DFT results

With RPA@r2SCAN, we obtain for Ba$_2$TeSe [P4/mmm, No. 123] an energy of mixing from BaTe and BaSe in the Pm-3m structure of 35.85 meV/atom.